orthorhombic Zn8AuPt2 (Immm)
functional: r2SCAN
colour CIELAB (L*): 87
colour CIELAB (a*): 0.00
colour CIELAB (b*): 14
colour CIELAB (C*): 14